Computed values

Crystal & Space group & Theory & Average electronic contribution to the dielectric constant \\
\hline
Bi2Cu2O2TeSe & P4mm & r²SCAN & 14.68 \\